Calculated properties

## VCo4Be3 (R-3m)
r²SCAN results
E_f: -0.22 eV per atom

## In3Te2 (R-3m), (01-18) surface
r²SCAN+rVV10 results
surface energy γ: 0.40 J m-2

## orthorhombic BaGa2B2O7 (Cmcm)
harmonic phonons in HSE06 (as a correction to r²SCAN's) results
⟨ωph⟩ (HSE06): 496 1/cm
HSE06 zero-point energy: 92.3 meV atom⁻¹
phonon ω_min over cell-doubling q (HSE06, < 0 if imaginary): 39 1/cm
highest HSE06 phonon frequency: 1460 1/cm
HSE06-calculated single-axis √⟨u²⟩ of O at T = 0 K: 0.0595 Å
average force constant of oxygen (HSE06): 342 N/m

## triclinic Ti8GeSi7 (P-1)
r²SCAN results
r²SCAN coefficient of thermal expansion along the direction of lowest expansion at 300 K: 7.0 ×10⁻⁶ K⁻¹
maximum coefficient of linear thermal expansion in any direction at 300 K (r2SCAN): 9.4 ×10⁻⁶ K⁻¹

## tetragonal Tl2HgSnS4 (I-42m)
HSE06 with spin-orbit coupling where it matters, at 300 K results
conduction-band DOS effective mass from HSE06: 0.55 m₀

## beta-LaNi5H7
r²SCAN results
volumetric mass density: 6.88 g/cc
energy above the lowest-energy combination of other phases: 80 meV atom⁻¹
cohesive energy Ec: 3.59 eV per atom
DOS at EF: 0.31 per eV per atom

## orthorhombic Dy2ZnS4 (Pnma)
r²SCAN+rVV10 results
E_f: -1.99 eV per atom

## rhombohedral ZnInAsTe (R3m)
r²SCANh results
E_f: -0.51 eV per atom

## triclinic KC3O5N4H (P-1)
r²SCAN+rVV10 results
rigidity modulus: 11 GPa
Young's modulus: 28 GPa

## tetragonal Zn3BeO4 (I-42m)
PBEsol, with HSE06's band energies results
relative contribution of acoustic phonons to the resistivity for conduction electrons, to the nearest 5 per cent: 15 %
electron transport relaxation time τe: 44 fs
mobility of electrons along the most favourable axis, calculated with full matrix elements: 240 cm²/(V s)
abs(S) at ne = 10¹⁸ cm⁻³ (same model): 300 μV/K
n-type density-of-states effective mass from HSE06 bands: 0.31 m₀
μe ⊥ c (tetragonal, trigonal or hexagonal): 240 cm²/(V s)

## monoclinic SiS2 (P21/c)
r²SCAN+rVV10 results
volumetric mass density: 2.23 g/cc
energy above the lowest-energy combination of other phases: -460 meV atom⁻¹
cohesive energy Ec: 4.41 eV per atom
expt.: SiS2 (Ibam): density = 2020 kg/m³ (298 K), cohesive energy = 4.21 eV per atom (heats of formation)

## ScZr7 (P-6m2)
r²SCAN results
magnetization M: 0.00 Bohr magnetons per atom